Calculated properties

- RuCp2 adsorbed on 4H-SiC(0001), with one OH on each top Si atom, coverage 1.02 per nm², intact: r²SCAN+rVV10 (remark: an idealized termination) shortest nonbonded distance from adsorbate H to surface O 2.34 Å
- iPrOH adsorbed on bare α-quartz SiO2(0001), closed by siloxane bridges, molecular adsorption, coverage 0.70 nm⁻²: r²SCAN+rVV10 shortest nonbonded distance from adsorbate H to surface O 2.34 Å